* Ta2Si in I4/mcm, V_Ta: RPBE + dilute-defect thermodynamics (remark: not checked against measurements) effective energy of formation of the defect at low temperature, stoichiometric crystal 2.46 eV
* AuAl in P21/m, Au on Al's site, the 2e Al site whose nearest neighbor is Au at 2.61 Å, cell with β = 92°: r2SCAN + dilute-defect thermodynamics (remark: not checked against measurements) effective energy of formation of the defect at low temperature, stoichiometric crystal 1.04 eV
* CaSi in Cmcm, interstitial Si: r2SCAN + dilute-defect thermodynamics (remark: not checked against measurements) effective energy of formation of the defect at low temperature, stoichiometric crystal 2.60 eV
* Al2La in Fd-3m, V_La: PBEsol + dilute-defect thermodynamics (remark: not checked against measurements) effective energy of formation of the defect at low temperature, stoichiometric crystal 1.48 eV
* Al4Ca in I4/mmm, Al_Ca: r2SCAN + dilute-defect thermodynamics (remark: not checked against measurements) effective energy of formation of the defect at low temperature, stoichiometric crystal 1.13 eV
* Al3Zr in Pm-3m, V_Al: PBEsol + dilute-defect thermodynamics (remark: not checked against measurements) effective energy of formation of the defect at low temperature, stoichiometric crystal 0.67 eV
* Cu3Al in Pmmn, V_Cu, the 2b Cu site, with the a axis shorter than b: r2SCAN + dilute-defect thermodynamics (remark: not checked against measurements) effective energy of formation of the defect at low temperature, stoichiometric crystal 1.00 eV
* VSi2 in P6_222, Vac_V: r2SCAN + dilute-defect thermodynamics (remark: not checked against measurements) effective energy of formation of the defect at low temperature, stoichiometric crystal 2.11 eV